Calculated properties

* CaCdC₄N₄S₄ (C2): PET-MAD-S 1.6 (machine-learned potential) (remark: doubtful: the cell and its end members may not have kept one structure) energy of mixing from CaC2N2S2 and CdC2N2S2 in the C2/c structure 8.010 meV/atom